Computed values

Q: What does DFT (PBEsol) give for Ti4CrMoPt2 (P4/mmm) (on the lattice of Ti4CrMoCo2)?
A: The density of states within about 0.2 eV of the Fermi level is 0.617 states/eV per atom, the shear modulus (Hill average) is 84.55 GPa, the Young's modulus (Hill average) is 230.7 GPa, the elastic constant C11 is 405.7 GPa, the elastic constant C12 is 225.2 GPa and the elastic constant C13 is 212.6 GPa.

Q: What does DFT (PBEsol) give for Al₃GaMn (Imma, orthorhombic) (NSP calculation)?
A: The density of states within about 0.2 eV of the Fermi level is 0.549 states/eV per atom and the energy relative to the ferromagnetic start is 10.54 meV per Mn atom.

Task: estimate the DFT-LDA result for As₄BIn₃ (R-3m, rhombohedral) (P = 6 GPa).
Answer: density of states within about 0.2 eV of the Fermi level 0.415 states/eV per atom

Q: What does BEEF-vdW give for Al₃CoHf₃PdPt (P-6, hexagonal)?
A: The density of states within about 0.2 eV of the Fermi level is 0.470 states/eV per atom.

Q: What does HSE06 hybrid DFT give for C₅TiV₄ (R-3m, rhombohedral)?
A: The density of states within about 0.2 eV of the Fermi level is 0.227 states/eV per atom.

Q: What does r2SCAN meta-GGA give for AlCa₄Ni₄ (C2/m, monoclinic) ((010) plane strained biaxially by +0.75%)?
A: The density of states within about 0.2 eV of the Fermi level is 0.495 states/eV per atom, the energy relative to the unstrained cell is 0.774 meV/atom and the mean in-plane stress, positive in tension is 0.762 GPa.

Q: What does r2SCAN meta-GGA give for SrLi2Pd (Cmcm)?
A: The density of states within about 0.2 eV of the Fermi level is 0.348 states/eV per atom, the shear modulus (Hill average) is 13.86 GPa, the Young's modulus (Hill average) is 35.61 GPa, the Poisson's ratio (Hill average) is 0.285, the longitudinal speed of sound in a polycrystal is 3.549 km/s and the transverse speed of sound in a polycrystal is 1.946 km/s.

Task: estimate the MS-PBEl result for Bi₅Ca₂In (I4/mmm, tetragonal).
Answer: density of states within about 0.2 eV of the Fermi level 0.502 states/eV per atom